According to r2SCAN+rVV10, the reaction Si-H* + AlMe3 → Si-AlMe2* + CH4 (ligand exchange on a hydrogen-ended surface) on 2×1-reconstructed Si(100) with each dimer atom terminated by one H (1.18 nm² simulation cell) has a new Al-Si bond length in the product of 2.45 Å.